## bare Ru(0001), reaction [C5H9O2]* + Hf(NMe2)4 → NMe2* + [C5H9O2]Hf(NMe2)3* (Hf(NMe2)4 = tetrakis(dimethylamido)hafnium) at a full inhibitor layer of pivalic acid (bound by tBuCOOH → C5H9O2* + ½ H2; 3.8 per nm²), 1.57 nm² cell
r2SCAN+rVV10 results
remark: not checked against measurements; a chelated product may be lower; a product has no bond to the surface, and might desorb
energy change of reaction from isolated reactants to adsorbed products: -0.91 eV

## α-cristobalite SiO2(101) with 4.9 F per nm², surface O atom (bonded to Si, and to O of the adsorbate; 2.5 Å below the adsorbate-free surface's top heavy atom) beside adsorbed atomic O, coverage 0.61 per nm²
r2SCAN ΔSCF on r2SCAN+rVV10 geometries results
remark: its lab check passed, but had no case like this; a bond of the surface opens
O 1s XPS shift due to initial-state effects, measured from the substrate's own peak: 1.49 eV

## gas-phase reaction ZnCl(NEt2) → Zn(NEt2) + Cl
r2SCAN-D4//PBE0-D3(BJ) results
bond dissociation enthalpy (BDE) at 298 K: 447.9 kJ/mol

## amorphous In-Ga-Zn oxide (In:Ga:Zn = 2:1:2), O atom (neighbours Ga at 1.78 Å (which has 4 O), Ga at 1.91 Å (5 O), In at 2.15 Å (6 O)), defect-free, quenched sample 4, 1 eV broadening, energy scale calibrated to ZnO's measured peak
r2SCAN with a full core hole results
remark: not checked against measurements; a learned potential made the glass
O K-edge absorption cross section at the 1st of 3 peaks: 1.01 Mb
O K-edge absorption cross section at the 2nd of 3 peaks: 0.90 Mb
O K-edge XANES peak cross-section (peak 3 of 3): 0.70 Mb

## diffusion of the Cu self-interstitial along the (211) twin boundary in θ-CuAl2
r²SCAN results
remark: not checked against measurements
defect segregation energy with respect to bulk CuAl2 (negative = bound): -0.82 eV

## isolated neutral Cr–Y diatomic system, lowest electronic state found, relative to the separated-atom limit
scalar-relativistic ωB97M-V results
remark: not checked against measurements
pair potential V(r) at r = 2 Å: 0.676 eV
pair potential V(r) at r = 2.2 Å: 0.272 eV

## pristine AlN(10-10), surface Al atom (bonded to 3 N, and to C of the adsorbate; 0.2 Å above the adsorbate-free surface's top heavy atom) beside reacted SiMe4 (split into C3H9Si (on Al and N) and CH3 (on Al)), surface concentration Γ = 1.08 nm⁻²
PBEsol ΔSCF on r2SCAN+rVV10 geometries results
remark: its lab check passed, but had no case like this; its calibration, in a metal, may not carry over; other products may be lower
Al 2p3/2 BE (vs. E_vac of the adsorbate-free surface, one-point calibration to experiment): 77.78 eV

## InP (indium(III) phosphide) in F-43m, 90° Shockley partial dislocation, Burgers vector 1/6⟨112⟩, line along ⟨110⟩, glide plane (111), core structure: glide set, with the double-period reconstruction, dipole array with cores 20 Å apart
r²SCAN results
remark: not checked against measurements
min. bond angle (In core): 94 deg
upper limit of the bond-angle range at the In core: 139 deg
(ΔV/V_bulk)_min of the atomic Voronoi cells at the In core: -4.2 %
max. ΔV/V_bulk of the atomic Voronoi cells at the In core: 8.8 %

## wet-etch step in which aqueous F⁻ breaks the Si-O bond of SiH(OSiH3)2-OSiH3 (a cluster representing HSQ), 3 extra explicit H2O, [etchant] = 1 M, associative pathway
r2SCAN-D4/SMD//B3LYP-D4 results
remark: this method missed its lab check; the change with temperature is unreliable
lg(k/s⁻¹) per bond from Eyring theory at 80 °C and c(etchant) = 1 mol/L: 2.0

## bulk ScF3 crystal in Pm-3m, etch reaction ScF3(s) + 2 HBr(g) → ScFBr2(g) + 2 HF(g)
ωB97M-V//r2SCAN+rVV10 results
remark: only r2SCAN+rVV10 has a lab check's verdict
overall ΔE per removed atom: 3.98 eV

## short-circuited SrRuO3/PbTiO3/SrRuO3 (001) capacitor with a tetragonal P4mm film and RuO2-terminated electrodes, 17 cation-containing layers counted from one interface to the other in the polarization direction, PbO facing the electrodes, film at -2% equibiaxial strain, cubic SrRuO3 perovskite strained into registry with it, atomically abrupt, monodomain
r2SCAN+rVV10 results
remark: not checked against measurements
LDOS at E_F (cation plane 1): 0.092 per eV per cation
LDOS at E_F (cation plane 2): 0.013 per eV per cation
LDOS at E_F (cation plane 3): 0.0014 per eV per cation
LDOS at E_F (cation plane 4): 0.00024 per eV per cation
LDOS at E_F (cation plane 5): 1.4e-05 per eV per cation
LDOS at E_F (cation plane 6): 5e-06 per eV per cation

## Ta in Im-3m, Cd on Ta's site
LAK + defect scattering theory results
Δρ_0/c in the dilute limit: 6.41 μΩ cm per at.%

## wurtzite Al0.67Sc0.33N alloyed with Ga at 8.33% of the cation sites, biaxially strained (+3%) (0001) film, single Al28Sc16Ga4N48 SQS, coherent polarization reversal through the layered hexagonal phase
GGA-PBEsol results
remark: the same calculation in r2SCAN+rVV10 missed its lab check; real films switch at far lower fields
E_c,int from the path's maximum slope, forward direction: 7.5 MV/cm
intrinsic switching field from the maximum slope of the energy path, backward: 7.4 MV/cm

## the reaction COH* → CO* + H* on Si-terminated IrSi(011) (axes b < a < c)
rev-vdW-DF2 results
remark: this method missed its lab check
forward activation barrier from the adsorbed reactant: 0.58 eV

## wurtzite zinc(II) oxide in P63mc, O vacancy next to substitutional Na on the Zn site (V_O–Na_Zn), charge +1, atom: Zn with 3 O at 1.88 to 1.89 Å, 2.5 Å from the defect
r2SCAN ΔSCF results
remark: such values missed their lab check, which had only other elements
Zn 2p core-level shift (CLS) referenced to the ideal bulk crystal: 1.42 eV
initial-state Zn 2p binding-energy shift with respect to the pristine crystal: 1.69 eV
final-state relaxation contribution to the Zn 2p BE shift from the perfect-lattice value: -0.27 eV

## reaction Ni(iPr-dad)2(g) + 2 SiH4(g) → NiSi2(s) + 4 CH3CN(g) + 4 C2H4(g) + 6 H2(g), iPr-dad: 1,4-diisopropyl-1,4-diazabutadiene
rev-vdW-DF2 results
remark: this method missed its lab check, putting depositions too far uphill
electronic reaction energy ΔE_r: 5.85 eV
thermodynamic driving force as ΔG of reaction at 200 °C, each gas at 1 bar: -3.31 eV
thermodynamic driving force as ΔG of reaction at 300 °C, each gas at 1 bar: -4.97 eV
thermodynamic driving force as ΔG of reaction at 400 °C, each gas at 1 bar: -6.63 eV

## bare Pt(111), surface Pt atom (bonded to 9 Pt, and to C of the adsorbate; 0.1 Å above the adsorbate-free surface's top heavy atom) beside the adsorbed product of the step RuCp2 → Ru(C5H5)* + C5H5*, coverage 0.94 per nm²
r2SCAN ΔSCF on r2SCAN+rVV10 geometries results
remark: its lab check passed, but had no case like this; the program warned about the relaxation's electronic state; the product may have lower forms
Pt 4f7/2 XPS peak position on a Fermi-referenced binding-energy scale calibrated with one measured line: 71.49 eV
XPS chemical shift of Pt 4f7/2 from the substrate component: 0.43 eV
Pt 4f7/2 XPS shift due to initial-state effects, measured from the substrate's own peak: 0.04 eV
final-state relaxation term in BE(Pt 4f7/2) − BE(substrate Pt 4f7/2): 0.39 eV

## Re(0001) with a terrace F coverage of 3.8 nm⁻², etch step *ReF2 + *F → ReF3(g) (the Re is an adatom, and takes F from the terrace), simulation cell with a 1.05 nm² cross-section parallel to the surface
RPBE//r2SCAN+rVV10 results
remark: not checked against measurements; the open-shell product is less sure
overall barrier including desorption (largest rise from any state to a later one): 3.60 eV

## isolated slab with 6 metal-atom layers built from bulk ferroelectric Pca21 HfO2 in the (001) orientation, polar axis along c, 1×2 supercell (52 Å²) with 2 OH⁻ adsorbed on the positive surface and 2 H⁺ on the negative surface, 2 Al substituting for Hf and 1 oxygen vacancy, dopants in the outermost cation layer of the positive polar surface
LDA on r2SCAN+rVV10 geometries results
remark: not checked against measurements; includes a lasting rearrangement of the host
solution energy relative to corundum and monoclinic HfO2: 0.292 eV per Al

## wurtzite Ga0.75Sc0.25N alloyed with Al at 33.3% of the cation sites, 0 GPa, one Ga20Al16Sc12N48 quasirandom supercell, spatially uniform +P to −P switching through P6_3/mmc
GGA-PBEsol results
remark: not checked against measurements
barrier height for polarization switching: 180.9 meV per formula unit
ΔE(reversed − initial), same dopant site occupancy: 2.1 meV per formula unit

## amorphous In2O3, In atom (neighbours O at 2.05, 2.13, 2.13, 2.28 and 2.28 Å; nearest metal In at 3.21 Å; 5.41 Å from the defect) at an O vacancy (charge +1; the missing O was bonded to 3 In; nearest metals In at 1.9 Å, In at 2.0 Å, In at 2.9 Å, In at 3.6 Å and In at 3.7 Å)
LAK on r2SCAN geometries results
remark: a learned potential made the glass; it may ionize in a larger cell; this form is never the stable one in HSE06
s-projected atomic spin population (PAW sphere): 0.002 electrons
on-site p spin magnetisation within the PAW radius: 0.001 electrons
d-orbital spin population in the atom's PAW sphere: 0.000 electrons

## β-trisilicon tetranitride in P63/m, diffusion of interstitial S, path: the lowest for long-range travel along one line, charge -2
r²SCAN results
remark: a rival form or path lies close; not checked against measurements
pressure derivative of the migration barrier, dE_m/dP: -0.1 Å3
dE_m/dε for in-plane biaxial strain, (001) plane (ε > 0 in tension): -4 meV/%
smallest signed change in migration barrier per unit tensile strain over all orientations, uniaxial stress along [100]: -37 meV/%
largest (most positive) strain coefficient of the migration energy among orientations, under uniaxial tension along [100]: 31 meV/%

## wet-chemical oxidation of the silicon–tin bond in Si(OH)3–SnH3 (SiGeSn cluster model) by aqueous peracetic acid, explicit solvation by 3 extra waters, 1 molar etchant, oxidation in more than one elementary step
PBE0-D3(BJ)/SMD//B3LYP-D4 results
remark: this method missed its lab check; the change with temperature is unreliable
lg(k/s⁻¹) per bond from Eyring theory at 80 °C and c(etchant) = 1 mol/L: 1.3

## Si–Si bond cleavage in SiH(SiH3)2-SiH3 (a cluster model of silicon) via acid hydrolysis with aqueous H3O⁺, 3 extra explicit H2O, [etchant] = 1 M, direct route, no adduct
ωB97M-V/SMD//B3LYP-D4 results
remark: this method missed its lab check; probably too high, as the hydronium must stay beside the bond
free energy of activation ΔG_act (25 °C, max. rise from reactants or any prior minimum): 190.3 kJ/mol
lg(k/s⁻¹) per bond from Eyring theory at 25 °C and c(etchant) = 1 mol/L: -20.6
log10 k_Eyring (second order, per bond, k in L mol⁻¹ s⁻¹, dilute limit, 25 °C): -20.6